Computed values

crystal	space group	functional	volume per atom [A^3/atom]
monoclinic Cd2Pb4SeTe5	C2/m	DFT (PBEsol)	30.5